Q: What does HISS give for Pb$_2$Mn$_2$Y (I4/mmm) (remark: not the ground state)?
A: The lowest optical phonon at the zone centre (negative if imaginary) is 40.73 cm⁻¹.

Q: What does r²SCAN give for CdZnSnSe4 (I-4)?
A: The lowest optical phonon at the zone centre (negative if imaginary) is 58.75 cm⁻¹.

Task: estimate the HSE06 result for CuPd$_2$Zn (Fm-3m) (+1.6% (110) biaxial strain).
Answer: lowest optical phonon at the zone centre (negative if imaginary) 143.0 cm⁻¹

Task: estimate the r²SCAN result for ZnCdS$_2$ (Pmn2$_1$).
Answer: lowest optical phonon at the zone centre (negative if imaginary) 48.57 cm⁻¹, mean electronic relative permittivity 5.504 and long-wavelength refractive index (mean over directions) 2.346

Q: What does r²SCAN give for SnMn$_3$ (Pm-3m) (remark: not the ground state)?
A: The lowest optical phonon at the zone centre (negative if imaginary) is 144.4 cm⁻¹.

Q: What does PET-OMat-S (machine-learned potential) give for BaZnGa (P63/mmc)?
A: The lowest optical phonon at the zone centre (negative if imaginary) is 46.33 cm⁻¹.

Task: estimate the r²SCAN result for rhombohedral PtHgF6 (R-3).
Answer: lowest optical phonon at the zone centre (negative if imaginary) 99.23 cm⁻¹, mean electronic relative permittivity 3.323, long-wavelength refractive index (mean over directions) 1.823 and birefringence (extraordinary less ordinary index) 0.072

Task: estimate the MACE-MPA-0 (machine-learned potential) result for Nb$_2$TaC$_2$ (R-3m).
Answer: lowest optical phonon at the zone centre (negative if imaginary) 128.6 cm⁻¹

Q: What does PBEsol give for SnAlO$_3$ (P-31m) (keeping the AlGeO$_3$ lattice)?
A: The lowest optical phonon at the zone centre (negative if imaginary) is 60.66 cm⁻¹, the mean electronic relative permittivity is 3.871, the long-wavelength refractive index (mean over directions) is 1.968 and the birefringence (extraordinary less ordinary index) is 0.031.

Q: What does AM05 give for NaIn3 (I4/mmm)?
A: The lowest optical phonon at the zone centre (negative if imaginary) is 69.64 cm⁻¹.

Q: What does r²SCAN give for Ag2HgSiSe4 (I-42m) (+4.5% shear strain between [110] and [001])?
A: The lowest optical phonon at the zone centre (negative if imaginary) is 14.69 cm⁻¹.

Q: What does PBEsol give for GaCuMn (P6$_3$/mmc) (+1.6% (11-20) biaxial strain)?
A: The lowest optical phonon at the zone centre (negative if imaginary) is 65.64 cm⁻¹.

Task: estimate the PET-OMAD-S (machine-learned potential) result for Cu$_2$TlNaTe$_2$ (P-3m1).
Answer: lowest optical phonon at the zone centre (negative if imaginary) 39.91 cm⁻¹

Task: estimate the PBEsol result for Sn2HfGeN4 (Cm).
Answer: lowest optical phonon at the zone centre (negative if imaginary) 79.92 cm⁻¹

Q: What does r²SCAN give for CuCd2InSe4 (Cm) (+1% biaxial strain in the (010) plane)?
A: The lowest optical phonon at the zone centre (negative if imaginary) is 37.58 cm⁻¹.

Q: What does SevenNet-0 (machine-learned potential) give for Zn$_2$CdMgO$_4$ (Cmmm) ([010]–[001] shear strain: +0.75%)?
A: The lowest optical phonon at the zone centre (negative if imaginary) is -25.23 cm⁻¹.